Task: estimate the HSE06 hybrid DFT result for orthorhombic perovskite BaTiO₃.
Answer: ΔEf -3.2 eV per atom
In the lab, BaTiO3 (P4mm) shows a formation enthalpy of -1659.8 kJ/mol (298 K).

Q: What does r2SCAN meta-GGA give for LaFeNi₈Ge₄ (Fmm2, #42)?
A: The ΔEf is -0.4 eV per atom.

Q: What does r2SCAN meta-GGA give for LiPbI₃ (P2₁/m, #11)?
A: The ΔEf is -1.0 eV per atom.

Task: estimate the r2SCANh result for Bi₇InGe₆O₂₄ (R3, #146).
Answer: ΔEf -1.6 eV per atom

Task: estimate the r2SCAN+U result for Ni₂O(PO₄) (I4₁/amd, #141).
Answer: ΔEf -1.7 eV per atom

Task: estimate the r2SCAN+rVV10 result for Rb₄TlSbCl₁₂ (I4₁/amd, #141) (NSP calculation).
Answer: ΔEf -1.6 eV per atom

Q: What does r2SCAN meta-GGA give for Ca3Ni4Ge4 (I-43m)?
A: The ΔEf is -0.6 eV per atom.

Q: What does r2SCAN+U give for Ni₅MnO₄(BO₃)₂ (Pnma, #62)?
A: The ΔEf is -1.8 eV per atom.

Task: estimate the r2SCAN meta-GGA result for Li₂Pt₅Si₃ (Cmc2₁, #36).
Answer: ΔEf -0.8 eV per atom

Q: What does r2SCAN+rVV10 give for Na₅BaI₇ (Cmcm, #63)?
A: The ΔEf is -1.6 eV per atom.

Task: estimate the HSE06 hybrid DFT result for Nb₃N₂ (Immm, #71).
Answer: ΔEf -1.0 eV per atom

Q: What does HSE06 hybrid DFT give for MgZrO3 (I4/mcm)?
A: The ΔEf is -2.9 eV per atom.